DFT results

Q: What does GGA-PBEsol give for InHgAgTe3 (space group #9)?
A: The ΔE relative to the Cm ordered structure (71% unlike pairs) is -1.194 meV per atom.

Q: What does r²SCAN give for CuGeSiP3 (space group Cc)?
A: The ΔE relative to the Cm ordered structure (71% unlike pairs) is -4.741 meV per atom.

Q: What does LDA+U give for AlZnAgSe3 (space group #8) (Cm-ordered, unlike-pair fraction 57%) (remark: doubtful: it includes the strain energy of another functional's geometry)?
A: The ΔE relative to the Cm ordered structure (71% unlike pairs) is 10.03 meV per atom.